## TiGeP2O in Cc, monoclinic
WC results
remark: doubtful: this method may have relaxed the cell to another structure than the given one
calculated band gap Eg: 0.31 eV

## Zn2KRbP2 in P-3m1, trigonal
r2SCAN meta-GGA results
remark: doubtful
conduction-band effective mass: 0.18 m₀

## CuPtLa2P2 in P-6m2, hexagonal
DFT (PBEsol) results
mean atomic volume: 20.2 Å3/atom

## ZnCo3Ca2 in R-3m, rhombohedral
r2SCAN meta-GGA results
heat of formation: 0.03 eV/atom

## W4S3Se5 in P3m1, trigonal, under biaxial strain of -1.2% in the (0001) plane
r2SCAN+D3(BJ) results
strain-induced change in total energy: 4.793 meV per atom
average of the two in-plane principal stresses (tension taken as positive): -3.343 GPa

## Ga6Ca4O13 in I-43m, cubic
HSE12s results
Poisson's ratio νH in the Hill approximation: 0.356
isotropic aggregate VP: 6.211 km/s
polycrystalline transverse sound velocity: 2.936 km/s
Debye temperature from elastic constants: 393.1 K

## Co2MoNb2Ta in Fmm2, orthorhombic
DFT (PBEsol) results
isotropic aggregate VP: 5.669 km/s
polycrystalline transverse sound velocity: 2.785 km/s
Debye temperature from elastic constants: 380.2 K

## ZrNiSi in P63mc
HSE06 hybrid DFT results
calculated band gap Eg: 0.00 eV

## InGaNAs in Pmn21
HSEsol results
mean atomic volume: 18.2 Å3/atom

## Ni3Ca2P4 in P-4m2, tetragonal
DFT-LDA results
mean atomic volume: 14.6 Å3/atom

## Sn2Ca4SeS7 in Pm, monoclinic
r2SCAN meta-GGA results
lowest zone-centre optic mode frequency (negative when imaginary): 59.20 cm-1

## ZrCaSiGeO7 in P1, triclinic
HSE06 hybrid DFT results
calculated band gap Eg: 6.43 eV